Calculated properties

We ran rev-vdW-DF2//r2SCAN+rVV10 on the etch step (*Si)2(*SiF)GeF → the surface without it + GeF2(g) (GeF2 leaving, with its neighbour's F; Ge in place of the reacting Si atom) on Si(100)(2×1)-F, one F atop each dimer atom (1.18 nm² surface cell) (remark: r2SCAN+rVV10 missed its lab check on desorption; for the first to leave a perfect terrace) and found that its ΔE_rxn including desorption of the products is 4.06 eV and its desorption energy of the product molecule is 0.72 eV.
We ran r2SCAN+rVV10//rev-vdW-DF2 on splitting of CH2NH2* into co-products CH2* and NH2* on the (111) face of molybdenum (remark: not checked against measurements) and found that its ΔE_rxn (species adsorbed separately) is -0.83 eV.
We ran rev-vdW-DF2//r2SCAN+rVV10 on the reaction Ru(tmm)(CO)3 → Ru(tmm)(CO)2* + CO (Ru(tmm)(CO)3 = tricarbonyl(trimethylenemethane)ruthenium) on a-HfO2 slab with 6.7 surface OH per nm² (1.19 nm² supercell) (remark: not checked against measurements; one patch of a glass that a learned potential made) and found that its energy of the adsorbed products relative to the separated reactants is 0.55 eV, its ΔEr for non-interacting reactants going to non-interacting products is 0.84 eV and its desorption energy E_des of the gas-phase product is 0.29 eV.
We ran optB88-vdW//rev-vdW-DF2 on splitting of Co(CO)2(NO)* into co-products Co(CO)(NO)* and CO* on the (0001) face of cobalt (remark: this method puts whole depositions too far uphill; a ligand is bound by another atom than usual) and found that its ΔE_rxn (species adsorbed separately) is -0.23 eV.